MnFe3Co (Imm2) was studied in HSEsol, where its calculated E_gap equals 0.00 eV.
rhombohedral Nb3C2(0001) surface (R-3c) (15.0 Å film) was studied in GGA-PBEsol, where its calculated E_gap equals 0.00 eV.
Within HSE06 hybrid DFT, tetragonal PbSn4SeTe4(100) surface (I4/mmm) (8.8 Å film) is found to have a calculated E_gap of 0.86 eV.
monoclinic Sn3Si4C3 (Cm) was studied in LAK, where its calculated E_gap equals 0.00 eV.
K2NiF4-type K2CoF4(001) surface (13.0 Å film) was studied in MS-B86bl, where its calculated E_gap equals 0.00 eV.
Within HSE06 hybrid DFT, a thin (010)-oriented layer of Sc5HfZn6 (about 14 Å thick ({110} on the underlying cubic axes)) is found to have a calculated E_gap of 0.00 eV.
monoclinic Gd2TaNbO8 (P2) was studied in BEEF-vdW, where its calculated E_gap equals 3.31 eV.
Within HSE06 hybrid DFT, orthorhombic LaRhSn2(100) surface (Cmcm) (6.8 Å film) is found to have a calculated E_gap of 0.00 eV.
Within RS-DDH, hexagonal Cs6AgAuO2 (P-6m2) is found to have a calculated E_gap of 2.77 eV.
Within r2SCAN meta-GGA, Hf2TaMoSi2 (Pmn21) is found to have a calculated E_gap of 0.00 eV.
Within r2SCAN meta-GGA, tetragonal CoAg2Al2 (I4mm) is found to have a calculated E_gap of 0.00 eV.
monoclinic PtCdAg3 (Cm) was studied in GGA-PBEsol, where its calculated E_gap equals 0.00 eV.
Within HISS, tetragonal Sc4WRu5 (P4/mmm) is found to have a calculated E_gap of 0.00 eV.
Ru2Ni (Cmcm) was studied in HSE06 hybrid DFT, where its calculated E_gap equals 0.00 eV.
Within HSE06 hybrid DFT, the (001) surface of BiF2Cl (Cmcm) (14.3 Å film) is found to have a calculated E_gap of 4.54 eV.
Within HSE06 hybrid DFT, hexagonal Ca2AgAuAs2(11-20) surface (P-6m2) (6.6 Å film) is found to have a calculated E_gap of 0.65 eV.
tetragonal Ba2CuN2 (I4/mmm) was studied in GGA-PBEsol, where its calculated E_gap equals 0.00 eV.
Fe4CoSb4 (I4/m) was studied in SOGGA, where its calculated E_gap equals 0.00 eV.
Within HSE06 hybrid DFT, a (11-20) film of TaWC2 (about 7 Å thick) is found to have a calculated E_gap of 0.00 eV.
A (001) film of BaIr4In6 (about 10 Å thick (on the ordered crystal's own axes), with Mg for the outermost In) was studied in r2SCAN meta-GGA, where its calculated E_gap equals 0.00 eV.
monoclinic Mg13Mn(110) surface (C2/m) (14.2 Å film) was studied in rMS-RPBEl (remark: not the ground state), where its calculated E_gap equals 0.00 eV.
Within HSE06 hybrid DFT, monoclinic Sc2Ge2Te5(010) surface (Cm) (5.8 Å film) is found to have a calculated E_gap of 1.95 eV.
Within HSE06 hybrid DFT, tetragonal Ir2Rh(101) surface (P4/mmm) (10.5 Å film) is found to have a calculated E_gap of 0.00 eV.
Within BEEF-vdW, rhombohedral MnFe2Ni2(0001) surface (R-3m) (8.0 Å film) is found to have a calculated E_gap of 0.00 eV.